DFT results

Ge₃Si₂C in I4̄m2, no. 119, +0.5% biaxial strain in the (001) plane; DFT-r2SCAN; average DOS within approximately ±0.2 eV of the Fermi level: 0.023 states/eV per atom; E_strained − E_unstrained: 0.499 meV/atom; mean in-plane stress σ_∥ (positive = tensile): 0.950 GPa
Ca₂Os₂Ge₂C in C2/m, no. 12; HISS; average DOS within approximately ±0.2 eV of the Fermi level: 0.244 states/eV per atom